First-principles data

Q: What does hybrid DFT (HSE06) give for S on Si's site next to S on Si's site in diamond cubic Si in Fd-3m?
A: The pair binding energy (energy cost of separating the pair) for Fermi level at the valence band maximum is 1.28 eV, the pair binding energy (energy cost of separating the pair) for Fermi level in the middle of the gap is 2.35 eV, the pair binding energy (energy cost of separating the pair) for Fermi level at the conduction band minimum is 2.36 eV and the pair binding energy (energy cost of separating the pair) for neutral defects is 2.36 eV.

Q: What does hybrid DFT (HSE06) give for Ge on Ga's site next to Si on Ga's site in wurtzite GaN in P63mc?
A: The pair binding energy (energy cost of separating the pair) for Ge(Ga)^{•} + Si(Ga)^{•} ⇌ (Ge(Ga)–Si(Ga))^{••} is -0.53 eV.

Q: What does hybrid DFT (HSE06) give for a H(i)-V(Hf) pair in monoclinic hafnium oxide in #14 (remark: v_Hf(-4) may not be converged)?
A: The pair binding energy (energy cost of separating the pair) for V(Hf)′′′′ + H(i)^{•} ⇌ (V(Hf)–H(i))′′′ is 2.64 eV.

Q: What does PBE0 give for a vacancy of Sn next to interstitial H in rutile SnO2 in P42/mnm (remark: v_Sn–H_i(+1) can rearrange into a lower defect; the host may rearrange around v_Sn–H_i(+1); v_Sn–H_i can rearrange into a lower defect; v_Sn(0) can rearrange into a lower defect; the host may rearrange around v_Sn(0); v_Sn can rearrange into a lower defect)?
A: The pair binding energy (energy cost of separating the pair) for V(Sn)^{×} + H(i)^{•} ⇌ (V(Sn)–H(i))^{•} is 1.77 eV.

Task: estimate the hybrid DFT (HSE06) result for a F(i)-C(i) pair in 4H-silicon carbide in #186 (remark: the host may rearrange around C_i–F_i(+1)).
Answer: pair binding energy (energy cost of separating the pair) for Fermi level in the middle of the gap 1.72 eV

Q: What does hybrid DFT (HSE06) give for a Sr(La)-N(O) pair in rhombohedral perovskite lanthanum aluminate?
A: The pair binding energy (energy cost of separating the pair) for N(O)^{••••} + Sr(La)′ ⇌ (N(O)–Sr(La))^{•••} is 0.70 eV, the pair binding energy (energy cost of separating the pair) for N(O)^{•••} + Sr(La)′ ⇌ (N(O)–Sr(La))^{••} is 0.51 eV, the pair binding energy (energy cost of separating the pair) for N(O)^{×} + Sr(La)′ ⇌ (N(O)–Sr(La))′ is 0.01 eV and the pair binding energy (energy cost of separating the pair) for N(O)′ + Sr(La)′ ⇌ (N(O)–Sr(La))′′ is -0.22 eV.

Task: estimate the DFT (r2SCAN) result for a Zn(Al)-Li(Al) pair in wurtzite aluminum nitride.
Answer: pair binding energy (energy cost of separating the pair) for Li(Al)^{•} + Zn(Al)^{×} ⇌ (Li(Al)–Zn(Al))^{•} 0.19 eV, pair binding energy (energy cost of separating the pair) for Li(Al)^{×} + Zn(Al)^{×} ⇌ (Li(Al)–Zn(Al))^{×} 0.28 eV, pair binding energy (energy cost of separating the pair) for Li(Al)^{×} + Zn(Al)′ ⇌ (Li(Al)–Zn(Al))′ 0.31 eV, pair binding energy (energy cost of separating the pair) for Li(Al)′ + Zn(Al)′ ⇌ (Li(Al)–Zn(Al))′′ -0.27 eV and pair binding energy (energy cost of separating the pair) for Li(Al)′′ + Zn(Al)′ ⇌ (Li(Al)–Zn(Al))′′′ -1.17 eV

Q: What does hybrid DFT (HSE06) give for B on Si's site next to Si on N's site in β-Si3N4 in P63/m (remark: B_Si–Si_N(0) can rearrange into a lower defect; B_Si–Si_N can rearrange into a lower defect)?
A: The pair binding energy (energy cost of separating the pair) for Fermi level in the middle of the gap is 1.72 eV and the pair binding energy (energy cost of separating the pair) for neutral defects is 4.59 eV.